Computed values

- amorphous InGaZnO<sub>4</sub> cooled from the melt at 270 K/ps, O atom (bonded to 1 In, 1 Ga and 1 Zn; 3.34 Å from the defect) at an O vacancy (charge 0; the missing O was bonded to 1 In, 1 Ga and 2 Zn; nearest metals Ga at 1.5 Å, In at 1.9 Å, Zn at 2.2 Å, Zn at 2.5 Å and In at 3.5 Å): r2SCAN meta-GGA (remark: not checked against measurements; a learned potential made the glass; with the core hole its sign may differ) initial-state O 1s core-level binding energy shift relative to the O average in the defect-free film 0.55 eV, initial-state ΔBE(O 1s) vs. the same atom without the defect 0.19 eV